Simulation summary

| crystal | system | functional | remark | result |
|---|---|---|---|---|
| an isolated pair of neutral Mo and Sn atoms | lowest electronic state found, relative to the separate atoms | scalar-relativistic PBE0 | not checked against measurements | two-body interaction energy at 0.8 Å separation 595.3 eV; two-body interaction energy at 0.9 Å separation 367.1 eV; two-body interaction energy at 1 Å separation 236.4 eV; two-body interaction energy at 1.1 Å separation 156.5 eV; two-body interaction energy at 1.2 Å separation 104.7 eV; two-body interaction energy at 1.3 Å separation 70.49 eV |
| isolated neutral V–Nb atom pair | lowest-energy state found, with respect to the isolated atoms | scalar-relativistic ωB97M-V | not checked against measurements | two-body interaction energy at 0.25 Å separation 9755.9 eV; two-body interaction energy at 0.3 Å separation 6491.4 eV; two-body interaction energy at 0.35 Å separation 4348.8 eV; two-body interaction energy at 0.4 Å separation 3009.2 eV; two-body interaction energy at 0.45 Å separation 2160.1 eV; two-body interaction energy at 0.5 Å separation 1586.1 eV |
| isolated neutral Cr–Ta atom pair | lowest-energy state found, with respect to the isolated atoms | scalar-relativistic Hartree-Fock | not checked against measurements; lacks spin-orbit coupling, which matters here | two-body interaction energy at 1.6 Å separation 9.556 eV; two-body interaction energy at 1.8 Å separation 4.898 eV; two-body interaction energy at 2 Å separation 2.654 eV |
| isolated neutral F–Re atom pair | lowest-energy state found, with respect to the isolated atoms | scalar-relativistic LDA | not checked against measurements | two-body interaction energy at 0.2 Å separation 10496.4 eV; two-body interaction energy at 0.25 Å separation 6446.7 eV; two-body interaction energy at 0.3 Å separation 4156.6 eV; two-body interaction energy at 0.35 Å separation 2759.4 eV; two-body interaction energy at 0.4 Å separation 1900.2 eV; two-body interaction energy at 0.45 Å separation 1350.0 eV |